Calculated properties

| Crystal | Symmetry | Theory | Formation energy [eV per atom] |
|---|---|---|---|
| Ge2Ga2Te5 | Cm | PBE | -0.10 |